First-principles data

Formula & Space group & Method & Ni 3d orbital occupancy per atom & Occupied Ni 3d band center relative to the Fermi level [eV] & Rh 4d orbital occupancy per atom & Occupied Rh 4d band center relative to the Fermi level [eV] \\
\hline
MgNiRh2 & I-4m2, No. 119 & r2SCAN & 8.9 & -1.77 & 8.5 & -2.79 \\